harmonic transition-state theory on optB88-vdW//rev-vdW-DF2 gives the reaction cyclo[CH2CHCHCHCHCH]* → C6H6* + H* on Si-terminated Mo5Si3(110) (remark: the same calculation in rev-vdW-DF2 missed its lab check on barriers) a log₁₀ of the forward rate constant kf (s⁻¹) at 200 °C of 4.8, a log₁₀ of the forward rate constant kf (s⁻¹) at 300 °C of 6.3, a log₁₀ of the forward rate constant kf (s⁻¹) at 400 °C of 7.4 and a log10 of the reverse reaction rate per site in s⁻¹ at unit coverages and 300 °C of 4.4. rev-vdW-DF2 gives CO₂ on O-precovered Rh(111) (6.0 O/nm²) (in-plane cell area 1.01 nm²) (remark: this method missed its lab check on clean surfaces) an E_ads (negative if bound) of -0.28 eV and a shift in adsorption energy vs. the clean surface (positive if weaker) of -0.11 eV. ωB97M-V//r²SCAN+rVV10 predicts that the etch step (*Si)GeF3 + HF(g) + H2O(g) → *SiH + GeF4(g) + H2O(g) (HF breaking the last Ge-Si back bond, with H2O as the proton's relay; once the site has reacted with 2 HF) on Si0.5Ge0.5(100)-(2×1), with one H on each dimer atom (at a site where one Ge atom starts bonded to F at 1.72, F at 1.74, F at 1.74, Si at 2.39 Å, 1.22 nm² cell) (remark: r2SCAN+rVV10 missed its lab check on barriers; one random arrangement of the alloy) has an activation energy from the adsorbed state of 2.38 eV, a transition state energy with respect to the separated reactants of 1.58 eV and an activation energy of the reverse reaction, measured from the adsorbed products of 1.25 eV. ωB97M-V/SMD//B3LYP-D4 predicts that Si(OH)₃-NH₂ (silicon nitride cluster model) + H2O at the first intermediate of H₂SO₄-assisted Si-N cleavage in aqueous solution (3 further explicit waters, etchant at 1 mol/L, its parts already together, associative path; at this point: adduct) has a Si-N Wiberg bond order (bond to the leaving group) of 0.45, an intrinsic atomic orbital partial charge on the central silicon atom of 1.87 e and an IAO charge on the leaving N of -0.76 e. optB88-vdW//r²SCAN+rVV10 gives Mo(CO)6 adsorbed on a full inhibitor layer of (dimethylamino)trimethylsilane (bound by SiMe3(NMe2) + H* → SiC3H9* + C2H7N; 2.7 per nm²), less one molecule per cell, on a-Al₂O₃ with a surface OH coverage of 7.2 per nm² (A = 1.11 nm² per cell) (remark: not checked against measurements; one patch of a glass that a learned potential made; the slab has a lower form) a molecular E_ads, negative for exothermic adsorption of -0.86 eV. scalar-relativistic LDA predicts that an isolated pair of neutral B and La atoms (lowest electronic state found, head-on collision, by centre-of-mass energy) (remark: not checked against measurements) has a distance of closest approach at 1 eV of 1.525 Å, a distance of closest approach at 3 eV of 1.452 Å, a distance of closest approach at 10 eV of 1.297 Å, a distance of closest approach at 30 eV of 1.107 Å, a distance of closest approach at 100 eV of 0.856 Å and a distance of closest approach at 300 eV of 0.624 Å. r²SCAN on HSE06 geometries predicts that a vacant Hf site (Va_Hf) in zircon-type HfO₄Si (charge +1, spin 1/2, about C1 symmetry, nucleus: Hf with 8 O at 2.05 to 2.38 Å, 2.34 Å from the atom with the most spin) (remark: the state is in doubt; the isotropic part lacks core polarization) has an isotropic hyperfine coupling constant of ¹⁷⁷Hf of -12.1 MHz and a ¹⁷⁷Hf anisotropic hyperfine parameter b (A∥ = a + 2b) of -0.61 MHz. HSE gives a Ru dopant on a Zr site (Ru_Zr) in monoclinic O₂Zr [P2₁/c] (most stable geometry for each charge state) (remark: the supercell may bias an open shell's anisotropy; not checked against measurements) a formation energy relative to the unstrained crystal at -1.5% hydrostatic volume strain, defect charge 0 of -46 meV, a formation energy relative to the unstrained crystal at +1.5% hydrostatic volume strain, defect charge 0 of 50 meV, a ΔE_form (-2% biaxial strain, (001) plane, q = 0) of -246 meV, a ΔE_form (+2% biaxial strain, (001) plane, q = 0) of 199 meV, a change in defect formation energy at -1% strain under uniaxial stress along [100], charge state 0 of -16 meV and a change in defect formation energy at +1% strain under uniaxial stress along [100], charge state 0 of 20 meV. rev-vdW-DF2 predicts that gaseous Cu2(C10H21N2O)2 (C10H21N2O has SMILES CC(C)N=C([N-]C(C)C)OC(C)C) (from the crystal with space group P21/c, 4 formula units per primitive cell, an ordered model of a disordered crystal) has a molecular dipole moment of 1.44 D, an average Cu-N bond distance of 1.870 Å and a mean bridged Cu-Cu distance of 2.436 Å. PBEsol ΔSCF on HSE06 geometries gives an As atom (bonded to 1 Al at 2.43 Å, 1 Ga at 2.44 Å and 1 In at 2.61 Å; 4.5 Å from the defect's centre; 1.0 Å into the In0.5Ga0.5As from the interface) at an As dangling bond (backed by one Al, one Ga and one In) (charge -1; 0.8 Å into the In0.5Ga0.5As from the interface) in a stack of Al2O3 on As-terminated In0.5Ga0.5As(001) (remark: atoms' shifts narrowly missed their lab check; one small model of the interface; the alloy is an ordered stand-in) an As 3d core-level shift relative to the mean binding energy inside defect-free In₀.₅Ga₀.₅As of -0.83 eV, an initial-state part of ΔEB(As 3d) w.r.t. the mean EB of interior sites in In₀.₅Ga₀.₅As with the defect absent of -0.96 eV and a total As 3d BE shift minus its initial-state part (ref. mean line inside defect-free In₀.₅Ga₀.₅As) of 0.13 eV. r²SCAN+rVV10 gives the band of the antisymmetric Hf-O stretch of O bonded to three Hf (mixed with the skeletal bend at Hf bonded to seven O; one mode per cell) at the reacting site after the step O-H* + HfI4 → O-HfI3* + HI on hydroxylated monoclinic HfO2(-111), with 2.3 terminal OH and 2.3 bridging OH per nm² (1.3 nm² cell) (remark: such values missed their lab check in r2SCAN+rVV10; the product may have lower forms) a harmonic wavenumber of 672 cm⁻¹ and an ω_harm (D in place of H) of 665 cm⁻¹. RPBE//rev-vdW-DF2 gives the cyclo[CH(SiH)CHCHCHCH](ad) → C5H5(ad) + SiH(ad) reaction on the Si termination of TiSi(210) (unit cell with b < c < a) a reaction barrier measured from the adsorbed reactant of 0.70 eV. harmonic transition-state theory on rev-vdW-DF2 predicts that the reaction CH3NC(CH3)NCH2* → CH3NC(CH3)NCH* + H* on Co/Si-terminated CoSi(100) (remark: this method missed its lab check on barriers) has a log₁₀ of the forward rate constant kf (s⁻¹) at 200 °C of 5.0, a log₁₀ of the forward rate constant kf (s⁻¹) at 300 °C of 6.4, a log₁₀ of the forward rate constant kf (s⁻¹) at 400 °C of 7.5, a log10 of the reverse reaction rate per site in s⁻¹ at unit coverages and 300 °C of 9.5 and a base-10 logarithm of the reactive sticking coefficient at 300 °C of 0.0. r²SCAN+rVV10 predicts that a polar o-phase (Pca21) Hf₀.₅Zr₀.₅O₂ (110) film with 3 layers of metal ions and vacuum on both sides (polar c axis, layer-by-layer Hf/Zr ordering, no adsorbates) (remark: not checked against measurements; it may have no barrier to the lower form; only metastable) has a surface stress f along the 5.06 Å cell axis (f > 0 for tension) of -1.58 N/m, a transverse surface stress (90° to the 5.06 Å cell axis, tensile > 0) of 3.70 N/m and a magnitude of the shear component of the surface stress along the 5.06 Å axis of 0.59 N/m. r²SCAN gives N on the Si site (N_Si) in β-N₄Si₃ (μ_tot(q = -3) = 0 μB, μ_tot(q = -4) = 1 μB, q = -3 in a metastable atomic configuration) (remark: one charge is never the lowest (negative U); the same atoms are lower as another defect; an unsure charge correction) a configuration-coordinate difference ΔQ between the q = -3 and q = -4 equilibrium geometries of 3.79 amu^½ Å and a largest shift in atomic position between the relaxed -3 and -4 charge states of 0.66 Å. transition-state theory on rev-vdW-DF2//r²SCAN+rVV10 predicts that (cyclopentadienyl)tris(dimethylamido)hafnium adsorbed on a full inhibitor layer of 1,2,4-triazole (bound by triazole → C2H3N3*; 2.7 per nm²) on W(110) (clean surface) (A = 1.48 nm² per cell) (remark: not checked against measurements; with estimated vibrations) has an Arrhenius parameter Ea of molecular desorption at 250 °C of 0.97 eV, a common logarithm of k_des in s⁻¹ for the molecularly adsorbed species leaving intact at 150 °C of 7.6, a common logarithm of k_des in s⁻¹ for the molecularly adsorbed species leaving intact at 250 °C of 9.8 and a common logarithm of k_des in s⁻¹ for the molecularly adsorbed species leaving intact at 350 °C of 11.3. rev-vdW-DF2 predicts that SiCl₃F_ad → SiCl₃_ad + F_ad on PtSi (011) (Si-terminated, axes b < a < c) (remark: not checked against measurements) has a ΔE_rxn (species adsorbed separately) of -1.28 eV. ωB97M-V//r²SCAN+rVV10 gives HF on C-type (bixbyite) Y₂O₃(111) after fluorination to 9.3 F per square nanometre (coverage 0.52 per nm², reacted: split into F (on Y) and H (on O), 1 F-H bond opened) (remark: not checked against measurements; one of several forms of this termination; other products may be lower) an energy of reactive adsorption from the gas phase, negative for exothermic adsorption of -1.58 eV. HSE predicts that N on C's site next to O on C's site in 4H-SiC [P63mc] (in its lowest form at each charge) (remark: not checked against measurements) has a relaxation volume of the defect with charge +1, electron chemical potential at the VBM of 0.7 Å³, a relaxation volume in charge state +1 with the Fermi level at the conduction band minimum of 1.1 Å³, a strain derivative of the defect formation energy, dE_f/dε, for biaxial tension in the (001) plane, q = +1, EF at the VBM of -73 meV/%, a strain derivative of the defect formation energy for uniaxial stress along [100] (tensile strain positive), charge state +1, EF at the VBM, minimum over defect orientations of -189 meV/% and a max. dE_f/dε over orientations (uniaxial stress ∥ [100], tensile ε > 0, q = +1, EF = E_VBM) of 73 meV/%. TASK predicts that a stack of amorphous SiO2 on β-Ga2O3(010) (the stack's interface 2) (remark: one small model of the interface; the same calculation in HSE06 missed its lab check) has a valence band offset (VBM of β-Ga2O3 less that of amorphous SiO2) of -0.22 eV and a conduction band offset (CBM of amorphous SiO2 less that of β-Ga2O3) of 4.50 eV. r²SCAN+rVV10 gives the reaction HfCp(NMe2)3 → Hf(NMe2)3* + C5H5* (HfCp(NMe2)3 = (cyclopentadienyl)tris(dimethylamido)hafnium) on bare Mo(110) (1.12 nm² cell) (remark: not checked against measurements) an energy of the adsorbed products relative to the separated reactants of -3.85 eV. HSE06 on r²SCAN geometries gives an In atom (bonded to 5 O; 3.02 Å from the defect) at an O vacancy holding one H (charge +1; as H on metal; the missing O was bonded to 1 In and 3 Zn; nearest metals Zn at 1.9 Å, Zn at 2.0 Å, Zn at 2.1 Å, Zn at 2.7 Å and In at 3.0 Å) in amorphous InZnO_x (In/Zn = 1/1) (remark: such values missed their lab check, which had only other elements; a learned potential made the glass; includes a lasting rearrangement of the glass) an indium-115 quadrupolar coupling C_Q of 164 MHz. r²SCAN + T-matrix and Boltzmann transport gives a Mg dopant on a Zn site (Mg_Zn) in rhombohedral GaInO₄Zn [R3m] (ordered structure, neutral defect, directionally averaged) (remark: this method missed its lab check; the real, disordered material conducts heat much less well) a defect concentration for a 10% reduction in lattice thermal conductivity at 300 K of 2.1e+20 per cm³. r²SCAN+rVV10 on rescaled r²SCAN geometries predicts that a neutral vacancy (Va_Al) in cubic Al [Fm-3m] (remark: not checked against measurements) has a formation energy E_f of 0.83 eV. In the lab, Al (fcc, Fm-3m) shows a vacancy formation energy of 0.67 eV (weighted average of published experiments).